First-principles data

Within DFT-r2SCAN, Pt2Sn5 in R-3m, rhombohedral is found to have a real permittivity ε′ at 633 nm of -5.7 and an ε2 at 633 nm of 34.